* B12HfTa8V in No. 12: OFR2 (remark: doubtful: it includes the strain energy of another functional's geometry) ΔE_mix vs. Cmmm Ta4VB6 and Cmmm Ta4HfB6 6.900 meV/atom